At the HSE06+D3(BJ) level, LaAt3 [Cmcm] shows a bulk modulus B of 24 GPa.

According to PET-MAD-S 1.6 (machine-learned potential), Sc4SnN2S [P-6m2] has a bulk modulus B of 119 GPa.